{"formula": "Ca3TaN3", "sg": "Cmcm", "xc": "optB88-vdW", "heat of formation [eV/atom]": -1.34}